Calculated properties

When ZnTa3S6 (P21/m) is calculated with PBEsol, the formation enthalpy is -0.99 eV atom⁻¹.